First-principles data

Crystal; Space group; System; Theory; Remark; E_surf [J/m^2]
rutile SnO2; P42/mnm; (101) surface, 10.7 Å film; rigid-ion Morse (force field); -; 2.02
AuSn2Bi; R-3m; (11-20) facet, 8.5 Å film; r2SCAN; -; 0.47
platinum digermanide; Pnnm; (1 1 0) facet, 4.2 Å film; HSEsol; doubtful: it includes the strain energy of another functional's geometry; 1.19
TaV2N; C2/m; (001) surface, 5.6 Å film; PBEsol+SOC; -; 3.72
Ba2SeH2; P-3m1; (10-11) facet, 17.3 Å film; HSE06; -; 0.66
Ga4AlP4Sb; Cm; (0 1 0) facet, 3.9 Å film; PBEsol; -; 0.63
TiVW; P4/nmm; (100) surface, 10.8 Å film; r2SCAN; -; 2.62
ScInS2; P6_3/mmc; (11-20) facet, 9.2 Å film; r2SCAN+SOC; doubtful: it includes the strain energy of another functional's geometry; 0.63
SrV3O8; C2/m; (100) surface, 4.3 Å film; SOGGA; doubtful: it includes the strain energy of another functional's geometry; 1.44
IrPd3As8; R-3; (0001) facet, 3.5 Å film; r2SCAN; doubtful: the cells may differ in a second way, such as a distortion that only some of them made, so their differences needn't come from the stated change; 0.85
FeCo3Pt; P2_1/m; (0 1 0) facet, 3.6 Å film; PET-OMat-S (machine-learned potential); -; 2.30
AgCu4Al3; P3m1; (11-20) facet, 4.1 Å film; BEEF-vdW; doubtful: it includes the strain energy of another functional's geometry; 1.15